Simulation summary

an O vacancy with added H near the interface of HfO2 on Si(001) (0.3 Å into the amorphous HfO2 from interface 1, the upper (001) face of Si against HfO2) was studied in HSE06 (remark: one site in one model), where its total spin magnetisation in charge state -1 equals 0.00 Bohr magnetons, its shortest bond distance from the H atom, to a neighbouring Si, charge state -1 equals 1.497 Å and its partial charge of the hydrogen atom from intrinsic atomic orbitals, charge state -1 equals -0.15 e.
Within r2SCAN, F at 6.9 atoms per nm² sandwiched between hcp Ru(101̄0) leads (sequence from the lowest layer up, close-packed atomic rows parallel to each other) (remark: this method missed its lab check; an idealized interface; a lower structure may exist) is found to have a work of separation W_sep at the weakest plane of 3.14 J m⁻².